Calculated properties

Formula  System  Method  Remark  Hirshfeld charge on the Ir in the product [e]
gas-phase oxidative-addition reaction [Ir(acac)(CO)₂] + CH₄ → [IrH(acac)(CH₃)(CO)₂]  acac: acetylacetonate  ωB97X-D3(BJ)  a species has a lower, rearranged form  0.22
the gas-phase oxidative addition Ir(acac)(CO)2 + NH3 → IrH(acac)(NH2)(CO)2  acac: acetylacetonate  ωB97X-D3(BJ)  the path may end in a higher isomer of the product  0.27
gas-phase oxidative addition IrCp(CO) + SiH2Cl2 → Ir(SiH2Cl)CpCl(CO)  -  ωB97X-D3(BJ)  -  0.12